Simulation summary

Task: estimate the HSE06 hybrid DFT result for AlTi₂HfN (1 1 0) [Cmcm] (film 11.9 angstroms in thickness) (remark: doubtful: it includes the strain energy of another functional's geometry).
Answer: surface energy 2.48 J/m²

Task: estimate the HSE06 hybrid DFT result for Sn₄AgCo₂ (101̄1) [R3̄m] (film 3.6 angstroms in thickness) (remark: doubtful: it includes the strain energy of another functional's geometry).
Answer: surface energy 0.91 J/m²

Q: What does MACE-MPA-0 (machine-learned potential) give for Ga₃MgCa (1 0 0) [I4̄m2] (film 6.3 angstroms in thickness) (remark: doubtful: the cells may differ in a second way, such as a distortion that only some of them made, so their differences needn't come from the stated change)?
A: The surface energy is 0.77 J/m².

Q: What does r2SCAN meta-GGA give for CoMnGe (101̄0) [P6₃/mmc] (film 10.4 angstroms in thickness) (remark: doubtful)?
A: The surface energy is 1.78 J/m².

Q: What does optB88-vdW give for the (101) surface of Zr4IrPt [P4/mcc] (6.3 Å film) (remark: doubtful: it includes the strain energy of another functional's geometry)?
A: The surface energy is 2.02 J/m².

Task: estimate the HSE06 hybrid DFT result for InLaMgSr (1 1 0) [F4̄3m] (film 11.2 angstroms in thickness) (remark: doubtful: it includes the strain energy of another functional's geometry).
Answer: surface energy 0.69 J/m²

Task: estimate the BEEF-vdW result for ordered Zr₀.₅Ti₀.₅MoC₂ (0 1 0) [C2/m] (film 7.7 angstroms in thickness) (remark: doubtful: it includes the strain energy of another functional's geometry).
Answer: surface energy 2.89 J/m²

Q: What does HISS give for the (100) surface of Sc2Pd2Ag [P4/mbm] (7.3 Å film) (remark: doubtful: it includes the strain energy of another functional's geometry)?
A: The surface energy is 1.48 J/m².